Formula, System, Theory, Remark, Result
2H-stacked WS2 (P63/mmc) in which iron substitutes for 4.17% of the tungsten atoms (impurity density 7.7×10²⁰ cm⁻³), "bulk layered crystal, periodic array of neutral dopants, at the undoped r2SCAN+rVV10 lattice, site symmetry -6m2, no spin-orbit coupling", r2SCAN on r2SCAN+rVV10 geometries, "not checked against measurements; another form is close in energy, and other methods may prefer it; the valence band edge is ill-defined", theoretical mean energy of the lowest majority-spin impurity band in the gap (above the valence band edge) 0.26 eV; theoretical bottom of the lowest majority-spin impurity band in the gap (above the valence band edge) 0.18 eV; theoretical top of the lowest majority-spin impurity band in the gap (above the valence band edge) 0.34 eV; filling of the lowest majority-spin impurity band in the gap 0.0 %; share on Fe of the lowest majority-spin impurity band in the gap 9 %; share on Fe's neighbors of the lowest majority-spin impurity band in the gap 16 %
AlN (P63mc) at a doping level of 3.0×10²¹ cm⁻³ (6.25% substitution of Al by C), "periodic array of neutral dopants, at the undoped r2SCAN lattice, site symmetry m, no spin-orbit coupling", DFT-r2SCAN, not checked against measurements, theoretical mean energy of the lowest majority-spin impurity band in the gap (above the valence band edge) 0.52 eV; theoretical bottom of the lowest majority-spin impurity band in the gap (above the valence band edge) 0.17 eV; theoretical top of the lowest majority-spin impurity band in the gap (above the valence band edge) 0.71 eV; filling of the lowest majority-spin impurity band in the gap 100 %; share on C of the lowest majority-spin impurity band in the gap 2 %; share on C's neighbors of the lowest majority-spin impurity band in the gap 65 %